{"formula": "a free-standing (111) film of 6 cation layers cut from polar orthorhombic (Pca21) HfO2", "case": "polar axis c, 1×2 cell, with 2 × (OH⁻ added on the positive face and H⁺ added on the negative face), doped with 2 La for Hf and 1 O vacancy per 90 Å² cell, dopants in the middle layers", "xc": "PBEsol on r²SCAN+rVV10 geometries", "remark": "not checked against measurements; sensitive to the arrangement of H; its sign can depend on which middle layer the dopants took", "ΔE_vac(doped) − ΔE_vac(undoped) with ΔE_vac taken as positive minus negative polar face [eV]": -0.90}
{"formula": "unsupported (111) nanosheet comprising 6 cationic layers of orthorhombic Pca21-HfO₂", "case": "c-axis polarization, 1×2 cell (90 Å²) containing 1 O vacancy and 2 Al in place of Hf, the dopants in the outermost cation plane on the P+ side, with 2 OH⁻ adsorbed on P+ and 2 H⁺ on P−", "xc": "LDA on r²SCAN+rVV10 geometries", "remark": "not checked against measurements; includes a lasting rearrangement of the host; sensitive to the arrangement of H", "ΔE_vac(doped) − ΔE_vac(undoped) with ΔE_vac taken as positive minus negative polar face [eV]": 0.19}